First-principles data

Formula	Symmetry	Case	Theory	Remark	Surface energy per unit area [J/m²]
Sc$_3$Se$_2$Te$_2$	C2/m	(001) facet	r2SCAN meta-GGA	-	0.34
ordered ScSe$_{0.8}$S$_{0.2}$	R$\bar{3}$m	(10$\bar{1}$7) facet	r2SCAN meta-GGA	-	0.64
OZn$_2$Zr$_4$	C2/m	(20$\bar{1}$) facet	DFT (PBEsol)	-	1.67
Ba$_3$Mg$_2$O$_{12}$SrTe$_2$	R3m	(01$\bar{1}$8) facet	r2SCAN meta-GGA	-	1.28
BCo$_5$Si$_2$	I4/mcm	(321) facet	r2SCAN meta-GGA	-	2.15
CoGe$_3$Ho	Cmmm	(131) facet, no spin	r2SCAN meta-GGA	-	1.20
P$_4$Rh$_6$Y	P$\bar{6}$	(20$\bar{2}$1) facet	r2SCAN meta-GGA	-	1.45
Bi$_3$Na$_4$Pb	Pmma	(011) facet	r2SCAN+rVV10	perhaps lowered by a distortion	0.40
GeTa	P2$_1$3	(110) facet	r2SCAN meta-GGA	-	1.84
tetragonal AgCu$_2$AsTe$_4$ (112) surface	I$\bar{4}$2m	-	r2SCAN+rVV10	-	0.43
AsBa$_2$Cl	I4$_1$/amd	(101) facet	r2SCAN meta-GGA	-	0.37
C$_2$GaHf$_4$	P6$_3$/mmc	(10$\bar{1}$0) facet	r2SCAN meta-GGA	-	2.18
zinc-blende CdTe	F-43m	(110) surface	r2SCAN meta-GGA	-	0.27
HfNTa	P4/nmm	(001) facet	r2SCAN meta-GGA	-	1.89
SiTi$_2$	I4/mcm	(111) facet	r2SCAN meta-GGA	-	2.45
FeSi-type GeRu	-	(210) facet	r2SCAN+rVV10	-	2.11
Hf2CuSi4	Cmcm	(021) surface	r2SCAN+rVV10	-	2.12
Sc$_2$Se$_3$	Pnma	(121) facet	r2SCAN+rVV10	-	0.69
X2-Lu2SiO5	C2/c	(20-1) surface	r2SCAN meta-GGA	-	1.19
Ti8ON3	Cmmm	(112) surface	r2SCAN meta-GGA	-	2.59
wadsleyite (Mg2SiO4)	Imma	(001) surface	r2SCAN meta-GGA	may be polar	2.19
Sb$_3$Te$_2$	R$\bar{3}$m	(01$\bar{1}$2) facet	r2SCAN meta-GGA	-	0.10
ordered InTe$_{0.5}$S$_{0.5}$	P3m1	(11$\bar{2}$0) facet	r2SCAN+rVV10	perhaps lowered by a distortion	0.23
OZr$_2$	P$\bar{3}$m1	(0001) facet	r2SCAN meta-GGA	-	1.30